## the reaction CHCHC(O)CCHC* → CCHC(O)CCHC* + H* on Mo(110)
r²SCAN+rVV10//rev-vdW-DF2 results
remark: not checked against measurements
surface reaction energy ΔE, each adsorbate in its own cell: -0.15 eV

## non-crystalline AlN, reaction Al-N + NH3 → Al-NH2 + H-N of one molecule with one Al-N bond, at one 2.06 Å bond picked as typical, with the attacked Al bonded to 4 N, and the leaving N to 5 Al at angles of 90°, 96°, 110° and 154° to the bond
rev-vdW-DF2 on r²SCAN+rVV10 geometries results
remark: the same calculation in r2SCAN+rVV10 missed its lab check on reaction energies; a learned potential made the glass; other bonds change too; the search is unsure in glasses with a metal; the molecule falls apart with no barrier; includes a lasting rearrangement of the glass
ΔE$_{rxn}$ (vs. free molecule + empty glass, negative = favourable): 3.30 eV